First-principles data

crystal, symmetry, theory, result
YMgScS4, Imma, r²SCAN, incompressibility 70 GPa
VMo₂Mn₅B₂, No. 127, r²SCAN, dNN(Mn–B) 2.13 Å; dNN(V–Mn) 2.47 Å; dNN(Mo–B) 2.48 Å